Within GGA-PBEsol, Sr2Au3ZnGa4 (P-4m2) (remark: without LO-TO splitting) is found to have a top optical phonon of 190 cm⁻¹.
CoCuAl2 (P4/mmm) (at the lattice parameters of RuCuAl2) was studied in PET-OMat-S (machine-learned potential) (remark: without LO-TO splitting), where its top optical phonon equals 358 cm⁻¹.
A freestanding sheet of TiSSe (+1% in-plane uniaxial strain perpendicular to the shortest lattice vector) was studied in GFN1-xTB (tight binding) (remark: without LO-TO splitting), where its top optical phonon equals 304 cm⁻¹.
Within MACE-MPA-0+D3(BJ) (machine-learned potential), Ga5Al3Te3Se5 (P3m1) (remark: without LO-TO splitting) is found to have a top optical phonon of 408 cm⁻¹.
Ag6CdAl (P4/mmm) was studied in PET-OMat-S (machine-learned potential) (remark: without LO-TO splitting), where its top optical phonon equals 191 cm⁻¹.
PdInF6 (P-1) was studied in SevenNet-0 (machine-learned potential) (remark: without LO-TO splitting), where its top optical phonon equals 505 cm⁻¹.
ordered In0.8Ga0.2N (I-4) was studied in SevenNet-l3i5+D3(BJ) (machine-learned potential) (remark: without LO-TO splitting), where its top optical phonon equals 577 cm⁻¹.
Within SevenNet-0+D3(BJ) (machine-learned potential), Ba2ZnO3 (P-3m1) (remark: without LO-TO splitting) is found to have a top optical phonon of 413 cm⁻¹.
Cs2CdZnF6 (Fm-3m) was studied in GGA-PBEsol (remark: without LO-TO splitting), where its top optical phonon equals 449 cm⁻¹.
Within PET-OMAD-S (machine-learned potential), W5Sb4 (I4/m) (remark: without LO-TO splitting) is found to have a top optical phonon of 209 cm⁻¹.
Within MACE-MPA-0 (machine-learned potential), PbCdTe2 (P3m1) (remark: without LO-TO splitting) is found to have a top optical phonon of 122 cm⁻¹.
Within GGA-PBEsol, Zr6SiP2 (P-62m) (remark: without LO-TO splitting) is found to have a top optical phonon of 436 cm⁻¹.